{"formula": "La2Mg", "sg": "Cmcm", "case": "(100) facet, 5.7 Å thin film", "xc": "r2SCAN+D4", "theoretical band gap [eV]": 0.00}
{"formula": "BiGa2Sb", "sg": "P-4m2", "case": "point defect Ge_Bi, 1 in every 8 substituted", "xc": "PBEsol", "substitution energy [eV]": -0.03}